DFT results

Calculations on Co on the Ga site in tetragonal ordered Ga0.5Al0.5Sb [P-4m2] (ordered alloy) with r²SCAN+rVV10 yield a nearest-neighbour Co–Sb distance, charge state 0 of 2.52 angstrom, a magnitude of the Co displacement from its lattice site for defect charge 0 of 0.04 angstrom, a nearest-neighbour Co–Sb distance, charge state -1 of 2.54 angstrom and a magnitude of the Co displacement from its lattice site for defect charge -1 of 0.03 angstrom.